Task: estimate the DD-PBE0 on HSE06 geometries result for substitutional Os on the Ga site (OsGa) in β-gallium oxide (charge +2, spin 3/2, on the Ga site with 6 O at a mean 2.00 Å, about Cs symmetry).
Answer: spin population summed over all Ga atoms 0.07 electrons, spin population summed over all O atoms 0.83 electrons and spin population summed over all Os atoms 2.10 electrons

Q: What does hybrid DFT (HSE06) give for substitutional Re on the Ga site (ReGa) in gallium nitride (charge +2, spin 1, about C3v symmetry)?
A: The spin population summed over all Ga atoms is 0.17 electrons, the spin population summed over all N atoms is 0.45 electrons and the spin population summed over all Re atoms is 1.37 electrons.